Within PBEsol (partly with r²SCAN force constants) + T-matrix and Boltzmann transport, a vanadium atom occupying a C lattice site in 4H-silicon carbide (4H structure, k-site C replaced by V, charge-neutral, spin state 2S = 3, relaxed to an off-site interstitial-plus-vacancy-type configuration, average over all directions) (remark: the same calculation in r2SCAN missed its lab check; leaves out scattering by the defect's spin or reorientation; from a small supercell, whose images affect the defect strongly) is found to have a defect density required to reduce the lattice thermal conductivity by 10% at 300 K of 2.2e+18 cm⁻³ and a defect density required to reduce the lattice thermal conductivity by 50% at 300 K of 3.9e+19 cm⁻³. Within r²SCAN + T-matrix and Boltzmann transport, Sb_{Si} in zinc blende GeSi (ordered cell, defect charge +1, scattering by free carriers not included) (remark: this method missed its lab check on dopants that give free carriers; the real, disordered material conducts heat much less well) is found to have a defect density required to reduce the lattice thermal conductivity by 10% at 300 K of 2.7e+18 cm⁻³ and a defect density required to reduce the lattice thermal conductivity by 50% at 300 K of 5.7e+19 cm⁻³.